DFT results

MoSeTe, 2D slab by rSCAN (remark: doubtful) => electron affinity (EA) 4.28 eV
BiNbLi₂O₆(112̄0) [R3̄], 10.4 Å film by BLYP => electron affinity (EA) 6.04 eV